First-principles data

In2Cu2Hf2Se5S (space group #6), +3% strain applied along the [100] axis / GLLB-SC / calculated band-gap energy 0.97 eV
Na2MnF6 (space group P-31m), no spin / DFT (LDA) / calculated band-gap energy 0.00 eV
MgPd4Zn3 (space group P4/mmm) / hybrid DFT (HSE06) / calculated band-gap energy 0.00 eV
ZrTiSSe3 (space group #6), +1.5% strain applied along the [001] axis / HSE12s / calculated band-gap energy 0.58 eV
MgHg3Se2Te2 (space group #35), same cell size and shape as MgCd3Se2Te2 / PBEsol+U / calculated band-gap energy 0.00 eV
In8As7Sb (space group #115), +3.6% (001) biaxial strain, out-of-plane dimension fixed / hybrid DFT (HSE06) / calculated band-gap energy 0.00 eV
Bi2AsSe2 (space group #12), same cell size and shape as Sb2AsSe2 / DFT (r2SCAN) / calculated band-gap energy 0.00 eV
Ba2MnZnO2SeS (space group #156), same cell size and shape as Sr2MnZnO2SeS / hybrid DFT (HSE06) / calculated band-gap energy 2.16 eV